Formula & Case & Method & Remark & Result \\
\hline
clean Co(0001) surface & C atom (in C3H7ClSi; bonded to 2 H, C and Si) of reacted Si(nPr)Cl3 (split into C3H7ClSi (on Co) and 2 × Cl (on Co)), adsorbate coverage of 1.19 per nm² & r²SCAN ΔSCF on r²SCAN+rVV10 geometries & not checked against measurements; other products may be lower & core-level C 1s binding-energy shift (relative to C bonded to 2 H, C and Si in gaseous Si(nPr)Cl3, after adding the adsorbate-free surface's work function) -1.73 eV; initial-state part of the C 1s shift (relative to C bonded to 2 H, C and Si in gaseous Si(nPr)Cl3, after adding the adsorbate-free surface's work function) 0.29 eV; final-state (screening) part of the C 1s shift (relative to C bonded to 2 H, C and Si in gaseous Si(nPr)Cl3, after adding the adsorbate-free surface's work function) -2.02 eV \\
α-cristobalite SiO2(101) with 4.9 Q³ silanols/nm² & C atom (in C2H6InO3; bonded to 3 H and O) of the adsorbed product of the step O-InMe2* + O3 → O-InMe(OOOMe)* (earlier: InMe3 binds at O-H and loses Me as CH4), adsorbate coverage of 0.61 per nm² & HSE06 ΔSCF on r²SCAN+rVV10 geometries & not checked against measurements; the product may have lower forms & core-level C 1s binding-energy shift (relative to C bonded to 3 H and In in gaseous InMe3) 2.75 eV \\